Calculated properties

crystal; space group; system; method; result
LiScAuGa; No. 216; -; DFT-PBEsol; bulk modulus 100 GPa
NaHf2N3; No. 164; +1% biaxial strain parallel to (0001); DFT-PBEsol; "energy relative to the unstrained cell 3.425 meV/atom; mean in-plane stress, positive in tension 4.641 GPa"